First-principles data

| crystal | symmetry | theory | remark | ΔH$_{f}$ [eV per atom] |
|---|---|---|---|---|
| Cd$_{2}$PbS$_{2}$Te | I$\bar{4}$m2 | SevenNet-l3i5 (machine-learned potential) | - | -0.47 |
| BiRhBr$_{6}$ | C2 | r2SCAN meta-GGA | doubtful: it includes the strain energy of another functional's geometry | -0.81 |
| AgAlSiSe4 | I-4 | SCAN | - | -0.61 |
| WMoRu4Rh2 | Amm2 | DFT (PBEsol) | - | -0.18 |
| Hf2TiGeC4 | P3m1 | r2SCAN meta-GGA | - | -0.20 |
| Lu$_{2}$ScInO | P4/mmm | OFR2 | - | -1.44 |
| KTaAs$_{2}$ | I$\bar{4}$2d | vdW-DF2 | - | -0.36 |
| Sr$_{2}$Ca$_{4}$TeS$_{5}$ | C2 | PET-MAD-S 1.6 (machine-learned potential) | - | -2.37 |
| Hf2CN4 | P-3m1 | SevenNet-0 (machine-learned potential) | - | -1.20 |
| W$_{2}$SnS$_{5}$Te | Cm | optPBE-vdW | - | -0.49 |
| Hf$_{4}$PtCu | P4/mmm | DFT (PBEsol) | - | -0.44 |
| NiCuAl$_{2}$ | Cm | DFT-LDA | doubtful: it includes the strain energy of another functional's geometry | -0.40 |